## pseudomorphically strained Ta thin film on an adsorbate-free TaC(100) substrate, 1-ML overlayer
r²SCAN+rVV10 results
work function, φ: 4.44 eV
nearest-neighbour distance between first-layer atoms and substrate C atoms: 2.06 Å
net Bader charge per atom of the first layer: 0.37 e
abs(m_s) per atom in the topmost layer, Hirshfeld partitioning: 0.00 μB
top-layer d-band centroid relative to the Fermi energy: 0.93 eV

## 2H-MoS₂, O incorporated on the S sublattice paired with a H interstitial (O_S–Hᵢ), 2H polytype, at the measured lattice, charge +1, atom: S with 3 Mo at 2.39 to 2.41 Å, 4.2 Å from the defect
HSE06 ΔSCF on r²SCAN geometries results
remark: such values missed their lab check, which had only other elements
S 2p core-level shift relative to the perfect crystal: 0.44 eV

## 4H-SiC (P63mc), La on C's site, 4H polytype, hexagonal (h) C site, charge -1, La relaxed off the site, no free-carrier scattering, 1e20 defects/cm³, 300 K, relaxation-time approximation
HSE06 (partly with r²SCAN force constants) + T-matrix and Boltzmann transport results
remark: the same calculation in r2SCAN missed its lab check on dopants that give free carriers; the defect's scattering is probably a little low; from a small supercell, whose images affect the defect strongly
frequency below which phonons carry 50% of the heat: 2.1 THz
MFP below which phonons contribute 50% of the lattice thermal conductivity: 890 nm

## Si(100)-(2×1), with one F on each dimer atom, etch step (*Si)2SiF2 + F2(g) → (*Si)SiF3 + *SiF (F2 breaking the Si-Si back bond; once the site has reacted with 1 F2), 1.18 nm² cell
r²SCAN+rVV10 results
remark: not checked against measurements
ΔE_rxn (separated reactants → product): -7.54 eV
product energy relative to the isolated reactants, at the most favourable site found: -7.90 eV

## SiBCN glass (H atomic fraction 8%, model stoichiometry Si₂₈B₂₄N₅₄C₈H₁₀), reaction B-C + HF → B-F + H-C of one molecule with one B-C bond, for a single 1.55 Å bond selected for its low transition-state energy, attacked B coordinated by 2 N and 1 C, leaving C by 3 B and 1 Si at 93°, 99° and 105° to that bond
PBE0-D3(BJ) on r²SCAN+rVV10 geometries results
remark: not checked against measurements; the glass is a bond-switching model; this glass's gap and easiest reactions may be those of defects
energy of the molecular precursor state relative to the gas-phase molecule plus the empty glass: -0.75 eV

## solid Zr(C12H20N)(C7H7) (C12H20N has SMILES CC(C)(C)c1ccc(C(C)(C)C)[n-]1, C7H7 has SMILES C1=CC=C[CH-]C=C1), molecular solid, P21/c, 4 f.u. per primitive cell
r²SCAN-D4//rev-vdW-DF2 results
remark: the same calculation in rev-vdW-DF2 missed its lab check on differences between like compounds
static sublimation energy without vibrational contributions: 105.5 kJ mol⁻¹
sublimation enthalpy at 298 K from the static energy with a −2RT correction: 100.5 kJ mol⁻¹
static sublimation energy (D4 dispersion term only): 70.8 kJ mol⁻¹

## TiSi₂ (titanium silicide) (#63), vacancy-mediated Ti self-diffusion jump, migration path of 3.57 Å, initial-to-final site vector (0, 0, 1) in crystal coordinates
LAK + a wind-force scattering model results
remark: the same calculation in r2SCAN missed its lab check; its sign is often wrong in transition metals
electromigration wind-force coefficient K, Z*_wind × ρ, with j parallel to the jump vector (negative = force in the direction of electron flow): -331 μΩ cm

## amorphous InGaO_x (In/Ga = 3/1), 13 non-hydroxyl O atoms (those within 4 Å of the defect) at interstitial H (charge +1; as a hydroxyl; nearest metals In at 2.6 Å, In at 2.6 Å, Ga at 2.8 Å, In at 2.8 Å and In at 3.2 Å)
r²SCAN results
remark: not checked against measurements; a learned potential made the glass; includes a lasting rearrangement of the glass; without the cell's charged background, about 0.2 eV higher per unit of positive charge
mean O 1s binding energy shift in the initial-state approximation, relative to the same atoms without the defect: 0.06 eV

## amorphous In₂O₃, In atom (bonded to 5 O; to 6 O without the defect; 2.59 Å from the defect) at an O vacancy (charge +2; the missing O was bonded to 4 In; nearest metals In at 2.3 Å, In at 2.5 Å, In at 2.5 Å, In at 2.6 Å and In at 3.1 Å)
LAK on r²SCAN geometries results
remark: such values missed their lab check, which had only other elements; a learned potential made the glass
C_Q(¹¹⁵In): 151 MHz

## gaseous Zr(NEtMe)2, name: bis(ethylmethylamido)zirconium
ωB97X-D3(BJ) results
remark: a ground state's spin is unsure
energy of zero-point vibrations: 6.007 eV

## amorphous InGaO_x (In/Ga = 2/1), In atom (neighbours O at 2.02, 2.10, 2.11, 2.20 and 2.27 Å; nearest metal Ga at 3.17 Å; 5.28 Å from the defect) at an O vacancy (charge +1; the missing O was bonded to 1 In and 2 Ga; nearest metals Ga at 2.1 Å, Ga at 2.5 Å, In at 2.6 Å, In at 3.3 Å and Ga at 3.3 Å)
r²SCAN results
remark: not checked against measurements; a learned potential made the glass; it may ionize in a larger cell; this method's Ga and In couplings were 30 to 70% too small in two measured radicals; the isotropic part lacks core polarization; this form is never the stable one in HSE06
isotropic hyperfine constant A_iso of ¹¹⁵In: 241 MHz
A_min(¹¹⁵In) (hyperfine principal value of smallest magnitude): 238 MHz
second-strongest principal hyperfine coupling to the indium-115 nucleus: 238 MHz
¹¹⁵In hyperfine coupling tensor principal component (largest in magnitude): 246 MHz

## elementary step TaCl₅* + SiCl₃* → TaCl₄* + SiCl₄* on Si-terminated TaSi₂(10-12)
harmonic transition-state theory on rev-vdW-DF2 results
remark: this method missed its lab check on barriers; the surface itself rearranges; the barrier may be far too high, as the path may not begin at the reactant's lowest pose; further bonds break past the saddle
log10 of the forward reaction rate per site in s⁻¹ at unit coverages and 200 °C: -4.6
log10 of the forward reaction rate per site in s⁻¹ at unit coverages and 300 °C: -1.7
log10 of the forward reaction rate per site in s⁻¹ at unit coverages and 400 °C: 0.4
log10(k_rev/s⁻¹) at 300 °C, per site at unit coverages: 3.0

## the gas-phase ion-pair formation e⁻ + nacnac → CH3NC(CH3)CHC(CH3)N⁺ (rearranged) + CH3⁻ + e⁻, parent molecule: the neutral radical of the N,N'-dimethyl-2,4-pentanediiminato ligand
PBE0-D3(BJ)//ωB97X-D3(BJ) results
remark: not checked against measurements
thermodynamic threshold energy at 0 K: 8.44 eV

## gas-phase reaction Si(OCH3)3(CH2CH2CH3) + cyclo[CH2SiH2CH2SiH2] → Si(OCH3)2(CH2CH2CH3)(CH2SiH2CH2SiH2OCH3), second reactant: a molecular model of a carbosilane ring of two Si; surface modeled: a low-k organosilicate
ωB97M-V//ωB97X-D3(BJ) results
Eckart-barrier tunneling enhancement factor at the highest saddle point at 100 °C: 1
Eckart-barrier tunneling enhancement factor at the highest saddle point at 200 °C: 1
Eckart-barrier tunneling enhancement factor at the highest saddle point at 300 °C: 1
Eckart-barrier tunneling enhancement factor at the highest saddle point at 400 °C: 1

## polar orthorhombic Hf₀.₅Zr₀.₅O₂ (space group 29) with cation-site Sc at 12.5% and compensating O vacancies on 3.12% of the O sublattice, zero stress, single Hf₁₄Zr₁₄Sc₄O₆₂ SQS, single domain, axis 1 ∥ long axis, axis 3 ∥ P (fluorite reference)
GGA-PBEsol results
remark: not checked against measurements; functionals disagree widely
piezoelectric stress coefficient e33: -0.34 C/m²

## InGaZnO₄ in a low-density amorphous state at 4.75 g/cm³, Ga atom (bonded to 5 O; 3.60 Å from the defect) at an O vacancy (charge 0; the missing O was bonded to 3 In; nearest metals In at 1.9 Å, In at 2.1 Å, In at 2.4 Å, Ga at 3.3 Å and Ga at 3.6 Å)
r²SCAN results
remark: not checked against measurements; a learned potential made the glass; with the core hole its sign may differ
ΔE_B(Ga 1s, initial state) with respect to the pristine-film Ga average: -0.07 eV
Ga 1s binding energy shift in the initial-state approximation, relative to the same atom without the defect: 0.25 eV

## K adatom on free-standing graphene with a divacancy having 4 edge C atoms substituted by N
RPBE on r²SCAN+rVV10 geometries results
remark: the same calculation in r2SCAN+rVV10 missed its lab check
depth of the deepest binding site below the free-atom energy (positive if bound): 2.63 eV
transition-state energy for penetration relative to the free atom: 1.45 eV
relative energy of the deepest site (zero: adatom on pristine sheet): -1.75 eV
transition-state energy for passing through the sheet, relative to an adatom on the pristine sheet: 2.34 eV

## the aqueous cleavage of the Ga-As bond of Ga(OH)2(H2O)-AsH2 (a cluster model of GaAs) by water, 1 further explicit water, in pure water, hydrolysis
ωB97M-V/SMD//B3LYP-D4 results
remark: this method missed its lab check; the change with temperature is unreliable; the metal has fewer neighbors than in many solids, so may react far more easily than its film; the metal may hold too few waters; ωB97M-V's barriers on metals are below measured ones
ΔG‡ at 80 °C (maximum rise in G from the reactants or any prior minimum): 92.0 kJ mol⁻¹
base-10 logarithm of the per-bond Eyring rate (s⁻¹) in neat water at 80 °C: -0.7
ΔG‡ at 160 °C (maximum rise in G from the reactants or any prior minimum): 104.5 kJ mol⁻¹
base-10 logarithm of the per-bond Eyring rate (s⁻¹) in neat water at 160 °C: 0.4

## amorphous MoO₃ with 4.1 OH/nm² (model of the native oxide on Mo), reaction Hf(NMe2)4 → Hf(NMe2)3* + NMe2* (Hf(NMe2)4 = tetrakis(dimethylamido)hafnium) at a full inhibitor layer of (dimethylamino)trimethylsilane (bound by SiMe3(NMe2) + H* → SiC3H9* + C2H7N; 2.7 per nm²), 1.46 nm² supercell, gas pressure 10 Pa
transition-state theory on HSE06-D3(BJ)//r²SCAN+rVV10 results
remark: not checked against measurements; a surface atom is drawn up, over an unknown barrier; from a constrained structure, not a true saddle; one patch of a glass that a learned potential made; with estimated vibrations
log10 of the first-order rate constant for reaction of the adsorbed species, in s⁻¹, at 250 °C: -0.6

## wurtzite GaN with Y on 41.7% of the cation sites, stress-free, one quasi-random Ga28Y20N48 cell
r²SCAN+rVV10 results
remark: this method missed its lab check
ε_xx^∞ (x ⊥ c): 6.12
optical dielectric constant along the c-axis: 6.13

## O–Ag pair (neutral atoms, isolated), ΔE = E_pair − ΣE_atom, lowest electronic state identified
scalar-relativistic LDA results
remark: not checked against measurements
E_int at R = 1.1 Å: 27.54 eV
E_int at R = 1.2 Å: 15.11 eV
E_int at R = 1.3 Å: 7.389 eV
E_int at R = 1.4 Å: 2.660 eV
E_int at R = 1.5 Å: -0.163 eV
E_int at R = 1.6 Å: -1.777 eV

## AlH2(EtCp) adsorbed on Al/Ni-terminated NiAl(110)
RPBE//rev-vdW-DF2 results
remark: the same calculation in rev-vdW-DF2 missed its lab check; some starts fell apart, so it may be short-lived
adsorption energy, with more negative values meaning stronger binding: -1.24 eV
E_form (ref. Al(s), CH₄(g), H₂(g)): 7.41 eV

## 5-layer stack of GaSe in AbbA BccB AbbA BccB AbbA stacking, stacking order: bottom → top, anions: uppercase
r²SCAN+rVV10 results
remark: not checked against measurements
V_5 − V_4 (mean electrostatic potential at each layer's atoms, layers numbered from the bottom): 11.2 mV
number of electrons transferred per unit area from layer 4 to layer 5 above it: -0.61 ×10¹² cm⁻²

## WCl6 adsorbed on Ir(111), with a quarter layer of O in fcc hollows (2×2), coverage 0.98 per nm², intact
r²SCAN+rVV10 results
remark: not checked against measurements; partly dissociated, with a bond stretched by over 18%; at best metastable, as a reacted form is lower in r2SCAN+rVV10
E_ad (negative values indicate attraction to the surface): -1.63 eV